Calculated properties

Q: What does DFT-PBE give for SnSiSSe3 (P3m1)?
A: The m<sub>h</sub>* (harmonic average over directions) is 0.533 m0.

Task: estimate the AM05 result for Hf8O13 (R-3) (remark: doubtful).
Answer: m<sub>h</sub>* (harmonic average over directions) 0.702 m0

Task: estimate the DFT-PBEsol result for rhombohedral NaAuC<sub>2</sub>N<sub>2</sub> (R-3) (+1% (0001) biaxial strain, out-of-plane dimension fixed) (remark: doubtful).
Answer: m<sub>h</sub>* (harmonic average over directions) 0.360 m0

Q: What does DFT-PBE give for monoclinic YScAl<sub>2</sub>O<sub>6</sub> (P2<sub>1</sub>/c) (pressure: 7.5 GPa)?
A: The m<sub>h</sub>* (harmonic average over directions) is 1.160 m0.

Task: estimate the DFT-PBE result for orthorhombic HfGe<sub>2</sub>SiO<sub>8</sub> (Cmmm) (+1.2% [010] uniaxial strain).
Answer: m<sub>h</sub>* (harmonic average over directions) 1.801 m0

Q: What does DFT-PBEsol give for hexagonal RbCdI<sub>3</sub> (P6<sub>3</sub>mc) (remark: doubtful)?
A: The m<sub>h</sub>* (harmonic average over directions) is 0.642 m0.

Task: estimate the DFT-PBE result for SiO2 (P1) (-3.6% biaxial strain in the (001) plane) (remark: doubtful).
Answer: m<sub>h</sub>* (harmonic average over directions) 5.166 m0

Q: What does DFT-PBE give for trigonal Ga<sub>5</sub>AlN<sub>6</sub> (P31m)?
A: The m<sub>h</sub>* (harmonic average over directions) is 0.455 m0.

Q: What does DFT-PBEsol give for rhombohedral SICl (R-3)?
A: The m<sub>h</sub>* (harmonic average over directions) is 0.944 m0.

Q: What does DFT-PBE give for orthorhombic Ba<sub>4</sub>Ti<sub>2</sub>PtO<sub>10</sub> (Cmce) (remark: doubtful)?
A: The m<sub>h</sub>* (harmonic average over directions) is 2.288 m0.

Task: estimate the vdW-DF-cx result for orthorhombic La<sub>3</sub>Si<sub>2</sub>N<sub>3</sub>O<sub>4</sub> (Immm) (+1.5% isotropic strain within the (001) plane).
Answer: m<sub>h</sub>* (harmonic average over directions) 1.796 m0, strain energy 4.455 meV/atom and average in-plane stress (σ<sub>xx</sub> + σ<sub>yy</sub>)/2 (tensile > 0) 3.832 GPa

Q: What does DFT-PBEsol give for 10H-ZnS (-1.5% [11-20] uniaxial strain, lateral dimensions fixed)?
A: The m<sub>h</sub>* (harmonic average over directions) is 0.430 m0.
In experiments on unstrained ZnS (phase not stated), the hole mass is 0.59 m_e.

Q: What does DFT-PBE give for monoclinic GaAl<sub>2</sub>N<sub>3</sub> (Cm) (+1.2% isotropic strain within the (001) plane)?
A: The m<sub>h</sub>* (harmonic average over directions) is 0.673 m0, the strain energy is 3.544 meV/atom and the average in-plane stress (σ<sub>xx</sub> + σ<sub>yy</sub>)/2 (tensile > 0) is 4.231 GPa.

Task: estimate the DFT-PBE result for tetragonal BaPbSr<sub>2</sub>Hf<sub>4</sub>O<sub>12</sub> (I4/mmm) (+1% isotropic strain within the (001) plane) (remark: doubtful).
Answer: m<sub>h</sub>* (harmonic average over directions) 1.455 m0

Task: estimate the DFT (LDA) result for orthorhombic Sb<sub>2</sub>Te<sub>3</sub> (Pnma).
Answer: m<sub>h</sub>* (harmonic average over directions) 1.264 m0
Measurements on Sb2Te3 (R-3m) find a hole mass of 0.34 m_e (lower valence band, pocket principal axis m2).

Task: estimate the DFT-PBE result for a sheet of BiSbS3.
Answer: m<sub>h</sub>* (harmonic average over directions) 0.657 m0

Task: estimate the DFT-PBEsol result for monoclinic ordered Cd<sub>0.5</sub>Zn<sub>0.5</sub>S (Cm) (+1% [001] uniaxial strain, lateral dimensions fixed).
Answer: m<sub>h</sub>* (harmonic average over directions) 0.319 m0, strain energy 0.615 meV/atom and uniaxial stress (tension positive) 1.112 GPa

Task: estimate the DFT-PBEsol result for rhombohedral P<sub>2</sub>FeGaO<sub>6</sub> (R3m).
Answer: m<sub>h</sub>* (harmonic average over directions) 2.310 m0 and maximum atom-resolved spin moment 3.949 μB

Task: estimate the WC result for vacancy-ordered double perovskite Cs2PtCl6 (Fm-3m) (+0.5% uniaxial strain along [111]).
Answer: m<sub>h</sub>* (harmonic average over directions) 3.351 m0

Q: What does DFT-PBEsol give for macedonite (PbTiO<sub>3</sub>)?
A: The m<sub>h</sub>* (harmonic average over directions) is 0.478 m0.

Task: estimate the DFT-PBE result for rhombohedral ordered Mg<sub>0.5</sub>Cd<sub>0.5</sub>S (R3m) (+2% (0001) biaxial strain, out-of-plane dimension fixed).
Answer: m<sub>h</sub>* (harmonic average over directions) 0.472 m0, strain energy 7.231 meV/atom and average in-plane stress (σ<sub>xx</sub> + σ<sub>yy</sub>)/2 (tensile > 0) 2.368 GPa

Q: What does DFT-PBEsol give for trigonal Al<sub>3</sub>As<sub>2</sub>Sb (P3m1) (+1% isotropic strain within the (0001) plane) (remark: doubtful: the gap is so narrow that the bands may be inverted)?
A: The m<sub>h</sub>* (harmonic average over directions) is 0.267 m0.

Q: What does DFT-PBE give for Mg4ZrSnSi2N8 (P1)?
A: The m<sub>h</sub>* (harmonic average over directions) is 2.309 m0.

Task: estimate the DFT-PBE result for tetragonal SnO<sub>2</sub> (P4<sub>2</sub>/nmc) (remark: doubtful).
Answer: m<sub>h</sub>* (harmonic average over directions) 1.078 m0